{"formula": "a-In-Ga-O (cation ratio In:Ga = 1:2)", "case": "O atom (neighbours Ga at 1.82 Å (which has 4 O), In at 2.21 Å (7 O), In at 2.22 Å (5 O); 2.97 Å from the defect) at an O vacancy (charge 0; the missing O was bonded to 1 In and 2 Ga; nearest metals In at 1.7 Å, Ga at 1.8 Å, Ga at 2.8 Å, Ga at 3.1 Å and In at 3.3 Å)", "xc": "LAK ΔSCF on r²SCAN geometries", "remark": "not checked against measurements; a learned potential made the glass; includes a lasting rearrangement of the glass", "O 1s BE shift vs. mean O BE of the defect-free film [eV]": -0.84}
{"formula": "model 2 of the amorphous SiO₂/amorphous InGaZnO₄ heterostructure", "case": "O atom (bonded to 1 H at 0.97 Å, 2 In at 2.14 to 2.20 Å and 1 Zn at 2.21 Å; bonded to the added H; 0.6 Å into the amorphous InGaZnO4 from the interface) at a Ga vacancy with added H (charge -2; 1.1 Å into the amorphous InGaZnO4 from the interface) in a stack", "xc": "PBEsol ΔSCF on HSE06 geometries", "remark": "atoms' shifts narrowly missed their lab check; one small model of the interface; includes a wider rearrangement of the stack; atoms move off their sites", "O 1s BE shift vs. the same atom without the defect [eV]": 0.82, "O 1s binding-energy shift excluding final-state screening, vs. the same atom with no defect [eV]": 0.25, "final-state relaxation contribution to the O 1s BE shift vs. the same atom with no defect [eV]": 0.57}
{"formula": "rutile titanium dioxide", "case": "Ta_{Ti}, charge +1, atom: O with 1 Ta at 1.97 Å and 2 Ti at 2.00 Å, 2.0 Å from the defect", "xc": "HSE06 ΔSCF on r²SCAN geometries", "remark": "such values missed their lab check", "binding-energy shift of the O 1s photoemission peak from its position in the defect-free material [eV]": 0.26}
{"formula": "a-Ga-Zn-O (cation ratio Ga:Zn = 1:1)", "case": "O atom (neighbours Ga at 1.81 Å (which has 4 O), Zn at 1.92 Å (4 O), Zn at 2.01 Å (4 O); 3.58 Å from the defect) at an O vacancy holding one H (charge -1; as H on metal; the missing O was bonded to 2 Ga and 2 Zn; nearest metals Ga at 1.7 Å, Zn at 2.1 Å, Ga at 2.3 Å, Zn at 2.4 Å and Zn at 2.8 Å)", "xc": "LAK ΔSCF on r²SCAN geometries", "remark": "not checked against measurements; a learned potential made the glass; it may ionize in a larger cell; metals trap two of the electrons; without the cell's charged background, about 0.2 eV higher per unit of positive charge", "O 1s BE shift vs. mean O BE of the defect-free film [eV]": -0.65}
{"formula": "cubic gallium phosphide", "case": "O_{P}–Hᵢ complex, charge +2, atom: O with 1 H at 0.98 Å and 2 Ga at 2.06 Å, part of the defect", "xc": "PBEsol ΔSCF on r²SCAN geometries", "remark": "such values missed their lab check; one k-point can split like atoms by about 0.3 eV", "O 1s core-level binding energy shift relative to substitutional O on the P site in charge state +1 [eV]": 1.52}
{"formula": "amorphous 1:4:1 indium-gallium-zinc oxide", "case": "O atom (neighbours Zn at 1.95 Å (which has 5 O), Zn at 1.97 Å (4 O), Zn at 2.09 Å (4 O), In at 2.12 Å (5 O)), pristine, quenched model 4", "xc": "LAK ΔSCF on r²SCAN geometries", "remark": "not checked against measurements; a learned potential made the glass", "O 1s BE shift vs. mean O BE of the defect-free film [eV]": -0.46}
{"formula": "a-In-Zn-O (cation ratio In:Zn = 2:1)", "case": "O atom (neighbours In at 2.00 Å (which has 4 O), In at 2.12 Å (6 O), In at 2.16 Å (6 O); 2.0 Å from the defect) at an O vacancy (charge +2; the missing O was bonded to 3 In and 1 Zn; nearest metals In at 2.0 Å, Zn at 2.4 Å, In at 2.5 Å, In at 2.6 Å and Zn at 3.2 Å)", "xc": "HSE06 ΔSCF on r²SCAN geometries", "remark": "not checked against measurements; a learned potential made the glass; without the cell's charged background, about 0.2 eV higher per unit of positive charge", "O 1s BE shift vs. mean O BE of the defect-free film [eV]": 0.27}
{"formula": "amorphous In-Ga oxide (In:Ga = 2:1)", "case": "O atom (neighbours Ga at 1.84 Å (which has 4 O), Ga at 1.92 Å (4 O), In at 2.18 Å (5 O); 3.68 Å from the defect) at an O vacancy holding one H (charge +1; as H on metal; the missing O was bonded to 1 In and 2 Ga; nearest metals In at 1.6 Å, Ga at 1.9 Å, Ga at 3.2 Å, In at 3.2 Å and Ga at 3.3 Å)", "xc": "LAK ΔSCF on r²SCAN geometries", "remark": "not checked against measurements; a learned potential made the glass; includes a lasting rearrangement of the glass; without the cell's charged background, about 0.2 eV higher per unit of positive charge", "O 1s BE shift vs. mean O BE of the defect-free film [eV]": 0.49}